DFT results

Crystal, Symmetry, System, Functional, Remark, Result
polar orthorhombic (Pca21) Hf0.5Zr0.5O2 with Ba on 3.12% of the cation sites and compensating vacancies on 1.56% of the O sites, -, "(001) film at +3% biaxial strain, one quasi-random Zr16Hf15BaO63 cell, single domain, axis 1 the long one and 3 along the polarization as counted from fluorite", GGA-PBEsol, not checked against measurements, "effective piezoelectric coefficient d33,f of a clamped film along the film normal -11.39 pm/V"
reaction Ni(CH3CH(CH2)CH3)Cl* → Ni(CH3C(CH2)CH3)Cl* + H* on Al/Ni-terminated NiAl(110), -, -, rev-vdW-DF2, "this method missed its lab check; the barrier may be too low, as DFT didn't follow the whole path", "forward barrier Ea,fwd, referenced to the adsorbed reactant 0.43 eV"
one Sb atom on free-standing graphene with a six-atom hole (one ring) whose 6 rim atoms each carry one F, -, -, HSE06+rVV10 on r2SCAN+rVV10 geometries, "not checked against measurements; a trap on the path costs more to leave; the highest hop lies on one face, not in the crossing; assumes that the spin changes freely", through-sheet diffusion barrier from where the atom lands 1.84 eV
Au, Fm-3m, "free-standing 0.62 nm thick (100) film, 3 atomic layers", r²SCAN, -, density of states at the Fermi level 0.295 states/(eV atom)
(0001) surface of LaF3, -, "reaction La* + F* + C2H6(g) → La(C2H5)* + HF(g) at a top La atom (originally bonded to 9 F), simulation cell with a 1.33 nm² cross-section parallel to the surface", r2SCAN+rVV10, not checked against measurements, ligand uptake energy (negative = exothermic) 3.00 eV
one Sb atom on suspended monolayer 1H-MoS2 where the two S atoms of one column are both exchanged for O, -, at the energy maximum along the penetration reaction coordinate, r2SCAN+rVV10, the saddle is unconfirmed, magnitude of z relative to the sheet midplane 0.48 Å; Sb Bader charge 1.19 e; Hirshfeld spin moment of Sb 0.15 μ_B; net magnetic moment (spin) 1 μ_B; shortest Sb-O distance 1.97 Å; shortest Sb-Mo distance 2.51 Å
wurtzite ZnO, P63mc, "interstitial Zn, charge +2, atom: Zn with 6 O at 2.03 to 2.33 Å and 6 Zn at 2.42 to 2.68 Å, part of the defect", HSE06 ΔSCF on r2SCAN geometries, "such values missed their lab check, which had only other elements", change in zinc 2p binding energy from its perfect-crystal value 2.20 eV
amorphous InGaZnO4 generated with a cooling rate of 3 K/ps, -, "O atom (bonded to 2 In and 1 Ga; 2.57 Å from the defect) at an O vacancy (charge 0; the missing O was bonded to 3 In and 1 Zn; nearest metals In at 1.4 Å, In at 2.0 Å, In at 2.7 Å, Zn at 2.7 Å and Ga at 3.1 Å)", r²SCAN, "such values missed their lab check; a learned potential made the glass; it may ionize in a larger cell; the sign means little, as η is near 1", electric quadrupole coupling constant C_Q of the O-17 nucleus 4.74 MHz; quadrupolar asymmetry 0.93
gas-phase reaction SnF4 → SnF3 + F, -, -, ωB97M-V//PBE0-D3(BJ), -, "ΔH_diss(298 K) of the bond 442.3 kJ/mol; ΔrG (298 K, 1 bar) 398 kJ/mol; ΔrG (500 K, 1 bar) 367 kJ/mol; ΔrG (700 K, 1 bar) 336 kJ/mol"
pristine TiN(100), -, "C atom (bonded to H, O and 2 C) of intact adsorbed AlMe2(OiPr), θ = 0.86 nm⁻²", r2SCAN ΔSCF on r2SCAN+rVV10 geometries, not checked against measurements; the hole is probably overscreened in this small cell, "core-level C 1s binding-energy shift (relative to C bonded to H, O and 2 C in gaseous AlMe2(OiPr), after adding the adsorbate-free surface's work function) -1.31 eV; final-state (screening) part of the C 1s shift (relative to C bonded to H, O and 2 C in gaseous AlMe2(OiPr), after adding the adsorbate-free surface's work function) -1.70 eV"
the first intermediate in the aqueous cleavage of the Si-O bond of SiF3-OSi(CH3)3 (a cluster model of a silylated oxide or low-k film) by HF2⁻, -, "3 further explicit waters, etchant at 1 mol/L, associative path; at this point: adduct", ωB97M-V/SMD//B3LYP-D4, -, WBI of the Si–O bond to the leaving group 0.69; partial charge on the central Si from IAO population analysis 2.04 e; IAO charge on the leaving O -1.00 e
amorphous In-Ga-Zn oxide (In:Ga:Zn = 4:1:1), -, "O atom (neighbours Zn at 2.01 Å (which has 4 O), In at 2.16 Å (6 O), In at 2.17 Å (7 O), In at 2.44 Å (6 O)), defect-free, quenched sample 4, 1 eV broadening, energy scale calibrated to ZnO's measured peak", r2SCAN with half a core hole, not checked against measurements; a learned potential made the glass, cross section at the 1st of 3 maxima in the O K-edge NEXAFS spectrum 1.21 Mb; σ_abs at O K-edge peak 2 of 3 0.89 Mb; O K-edge XANES intensity at the top of peak 3 of 3 (as a cross section) 0.56 Mb
CHCHCHC(ads) → CCHCHC(ads) + H(ads) on the Rh(211) surface, -, -, RPBE//rev-vdW-DF2, not checked against measurements, "reaction energy relative to isolated adsorbed species, without coadsorbate interactions 0.00 eV"
tetragonal (P42/nmc) ZrO2 with Mg on 3.12% of the cation sites and compensating vacancies on 1.56% of the O sites, -, "clamped to the polar phase's (001) plane at -3% biaxial strain, in its own lowest orientation, one quasi-random Zr31MgO63 cell", HSE06 on r2SCAN+rVV10 geometries, not checked against measurements, theoretical Eg (counting any defect levels) 5.5 eV
amorphous indium gallium zinc oxide with an atomic ratio of In:Ga:Zn = 3:1:2, -, "In atom (bonded to 6 O; 2.66 Å from the defect) at interstitial H (charge +1; as a hydroxyl; nearest metals Zn at 2.3 Å, Zn at 2.3 Å, Zn at 2.5 Å, In at 2.6 Å and In at 2.7 Å)", HSE06 on r2SCAN geometries, "such values missed their lab check, which had only other elements; a learned potential made the glass", C_Q(¹¹⁵In) -123 MHz
Al(CH3)-covered Al/Ir-terminated IrAl(110), -, 1.02 nm² of surface per periodic cell, rev-vdW-DF2, not checked against measurements, "mean formation energy per adsorbate at 8.8 per nm², against Al(s), CH4(g) and H2(g) -0.63 eV; mean formation energy per adsorbate at 9.8 per nm², against Al(s), CH4(g) and H2(g) -0.38 eV"
"Sn(NMe2)4 adsorbed on Si(100)-(2×1), with one H on each dimer atom", -, associative (non-dissociative) adsorption at 0.85 nm⁻², HSE06-D3//r2SCAN+rVV10, "not checked against measurements; at best metastable, as a reacted form is lower in r2SCAN+rVV10", adsorption energy E_ads (negative = exothermic) -0.80 eV
Zr-on-Nb substitutional defect at the 180° ferroelectric domain wall parallel to (11-20) in R3c LiNbO3, -, "for the Y wall, with a charge--1 defect at (0.5, 0.5, 0.5) in rhombohedral coordinates of the non-polar parent and a wall defect density of 1 per 82 Å²", PBEsol on r2SCAN+rVV10 geometries, "not checked against measurements; uncorrected for its images' field, which can attract the wall", defect-to-DW binding energy (positive means attraction) 0.089 eV; magnitude of the energy change of the defect from one domain to the other 0.001 eV
EtOH adsorbed on amorphous SiO2 with 4.1 OH per nm², -, "coverage 0.69 per nm², intact", RPA+rSE@PBEsol//r2SCAN+rVV10, "the same calculation in CCSD(T)-corrected RPA+rSE missed its lab check; one small patch, and a learned potential made the glass; the surface is metastable, as it has a lower form", adsorption energy E_ads (negative = exothermic) -0.96 eV
NiSi, Pnma, "isolated 0.5 nm thick (010) slab, 3 monolayers, 300 K, transport along [100]", r²SCAN, not checked against measurements, G_ball/W (ΔEF = -0.2 eV) 4.21 G₀/nm; G_ball/W (ΔEF = -0.1 eV) 3.76 G₀/nm; G_ball/W (ΔEF = +0.1 eV) 4.15 G₀/nm; G_ball/W (ΔEF = +0.2 eV) 4.77 G₀/nm
the gas-phase reaction HfF(OH)3 → Hf(OH)3 + F, -, -, a collision-limit estimate on CCSD(T)//PBE0-D3(BJ), not checked against measurements, log10 of the upper-bound first-order rate constant (s⁻¹) in the high-pressure limit at 200 °C -57.3; log10 of the upper-bound first-order rate constant (s⁻¹) in the high-pressure limit at 300 °C -44.5; log10 of the upper-bound first-order rate constant (s⁻¹) in the high-pressure limit at 400 °C -35.5
"GaAs(110), with one OH on each top Ga and one H on each top As", -, "reaction O-H* + HfCl4 → O-HfCl3* + HCl (first ligand exchange), 1.35 nm² cell", ωB97M-V//r2SCAN+rVV10, not checked against measurements, "reactant adsorption energy (negative if bound) -1.87 eV; overall reaction energy, from separated reactants to separated products -1.08 eV; reaction energy excluding product desorption (separated reactants to adsorbed products) -1.27 eV; desorption energy E_des (gaseous product) 0.19 eV"
gaseous RuMeCl, -, name: chloro(methyl)ruthenium, ωB97M-V//ωB97X-D3(BJ), not checked against measurements, anion VDE 2.23 eV
GaN, -, "Mg_{Ga}-B_{Ga}, charge state -1", r²SCAN, "such values missed their lab check, which had only other elements", "Ga 2p binding energy shift relative to defect-free bulk in the initial-state approximation (single atom 2.6 Å from the defect centre) -0.35 eV; gallium 2p initial-state chemical shift in binding energy, referenced to the perfect lattice and averaged over the 2 atoms in the lower-valued of 2 distinct sets lying 2.7 Å from the centre of the defect -0.41 eV; initial-state ΔEB(Ga 2p) w.r.t. perfect crystal (one atom at r = 2.7 Å from defect center, higher-valued of 2 site types at this r) -0.34 eV; ΔEB(Ga 2p) relative to the perfect crystal (initial state, mean of 2 atoms 3.6 Å from the defect centre) -0.48 eV; ΔEB(Ga 2p) relative to the perfect crystal (initial state, mean of 3 atoms 4.1 Å from the defect centre) -0.20 eV; ΔEB(Ga 2p) relative to the perfect crystal (initial state, mean of 2 atoms 4.2 Å from the defect centre) -0.48 eV"
gas-phase dissociative ionization e⁻ + InH2(NMe3) → InH(NMe3)⁺ + H + 2 e⁻, -, -, PBE0-D3(BJ)//ωB97X-D3(BJ), not checked against measurements, thermodynamic threshold (T = 0 K) 8.24 eV
amorphous indium gallium zinc oxide with an atomic ratio of In:Ga:Zn = 5:1:3, -, "In atom (bonded to 5 O; to 6 O without the defect; 2.35 Å from the defect) at an O vacancy (charge +2; the missing O was bonded to 2 In and 1 Zn; nearest metals Zn at 2.2 Å, In at 2.3 Å, In at 2.7 Å, Zn at 3.2 Å and In at 3.3 Å)", LAK on r2SCAN geometries, "such values missed their lab check, which had only other elements; a learned potential made the glass", C_Q(¹¹⁵In) 222 MHz
gaseous GeMe3Cl⁻, -, "doublet, in loosely held pieces, anion of: chlorotrimethylgermane", ωB97X-D3(BJ), the ion is at best metastable, Ge Hirshfeld charge 0.22 e; Cl Hirshfeld charge -0.75 e; Hirshfeld ρs(Ge) 0.71; Hirshfeld ρs(Cl) 0.00
wurtzite AlN with Y on 8.33% of the cation sites, -, "(0001) film at +3% biaxial strain, one quasi-random Al44Y4N48 cell", r²SCAN, not checked against measurements, cell length a 3.265 Å; c lattice parameter 4.919 Å
CH3CH2OH on the (110) surface of molybdenum precovered with 1.8 CH2CHCHCH2 species per nm², -, 1.12 nm² of surface per periodic cell, r2SCAN+rVV10//rev-vdW-DF2, the same calculation in rev-vdW-DF2 missed its lab check on clean surfaces, E_ads (negative if bound) -0.94 eV; change in adsorption energy relative to the clean surface (positive = weaker binding) 0.13 eV
the gas-phase reaction Rh(MeCp)(chd) → Rh(cyclo[CH2CHCHCHCHCH]) + MeCpH, -, "MeCpH: 1-methylcyclopentadiene, chd: 1,3-cyclohexadiene", ωB97M(2)//PBE0-D3(BJ), not checked against measurements; a ground state's spin is unsure, reaction enthalpy at 298 K 388.9 kJ/mol
aqueous oxidation of the Si-Si bond of SiH(GeH3)2-SiH3 (a cluster model of SiGe) by HO2⁻, -, "3 extra explicit H2O, [etchant] = 1 M, multistep oxidation pathway", ωB97M-V/SMD//B3LYP-D4, this method missed its lab check; the change with temperature is unreliable, maximum Gibbs energy rise from the reactants or any minimum to a later transition state at 80 °C 65.9 kJ/mol; log10(k_Eyring/s⁻¹) per bond at 80 °C with 1 mol/L etchant 3.1
gas-phase dissociative ionization e⁻ + RhCp(CO)(PMe3) → RhCp(PMe3) + CO⁺ + 2 e⁻, -, -, ωB97M-V//ωB97X-D3(BJ), not checked against measurements; a ground state's spin is unsure, thermodynamic threshold (T = 0 K) 16.55 eV